Mn at the coincidence interface of Rh(111) with O-terminated α-quartz SiO2(0001), most stable site, one solute atom per 0.81 nm², matched at 13:4 surface cells, rotated by 13.9°, SiO2 strained by -1.5% and -1.5% by r²SCAN (remark: an idealized interface, with no sites tried inside the SiO2) → Bader charge of the Mn solute 1.59 e, Hirshfeld magnetic moment of the Mn solute 3.29 μB, Voronoi volume of the Mn solute 11.0 Å³